Compound & System & Functional & Spin-up minus spin-down electron count in the atom's Voronoi cell [electrons] \\
\hline
Si & substitutional Pd atom (Pd_Si), charge +1, spin 1/2, about C3v symmetry, nucleus: Si with 4 Si at 2.35 to 2.36 Å, 5.85 Å from the atom with the most spin, mean of 3 alike & DD-PBE0 on HSE06 geometries & 0.012 \\